Calculated properties

| Crystal | System | Method | Remark | Overall free-energy barrier ΔG‡ (25 °C, largest climb from the reactants or any earlier minimum) [kJ mol⁻¹] | Decadic logarithm of the Eyring–Polanyi rate per bond in s⁻¹ at 25 °C in neat water |
|---|---|---|---|---|---|
| the aqueous cleavage of the Si-F bond of SiH2(SiH3)-F (a cluster model of silicon after a halogen's etch) by water | 3 further explicit waters, in pure water, associative path | LC-ωPBE-D3(BJ)/SMD//B3LYP-D4 | this method missed its lab check | 62.0 | 1.9 |